Calculated properties

Y2ScN3 (P-3m1, trigonal), H in an interstitial position (H_i) by r2SCAN, against HSE06's band edges => E_f(H_i⁺, EF = E_VBM) -0.16 eV
kawazulite (Bi2Te2Se), H in an interstitial position (H_i) by r2SCAN+rVV10, against HSE06's band edges => E_f(H_i⁺, EF = E_VBM) 1.12 eV
MgSc2S4 (Fd-3m), interstitial H by the study of a defect (r2SCAN+rVV10, against HSE06's band edges) => E_f(H_i⁺, EF = E_VBM) 0.07 eV, defect formation energy for a midgap Fermi level, minimized over the allowed atomic chemical potentials 1.38 eV
Ba7SrTi8O24 (I4mm, tetragonal), H in an interstitial position (H_i) by r2SCAN, against HSE06's band edges => E_f(H_i⁺, EF = E_VBM) -1.35 eV
ordered Bi2Se0.5S2.5 (C2/m, monoclinic), H in an interstitial position (H_i) by r2SCAN+rVV10, against HSE06's band edges => E_f(H_i⁺, EF = E_VBM) -0.40 eV
ordered InAs0.75P0.25 (P-43m, cubic), H in an interstitial position (H_i) by r2SCAN+rVV10, against HSE06's band edges => E_f(H_i⁺, EF = E_VBM) 0.98 eV
β-tin monosulfide, H in an interstitial position (H_i) by r2SCAN+rVV10, against HSE06's band edges => E_f(H_i⁺, EF = E_VBM) 1.23 eV
PrSF (P4/nmm), interstitial H by r2SCAN+rVV10, against HSE06's band edges => E_f(H_i⁺, EF = E_VBM) 0.04 eV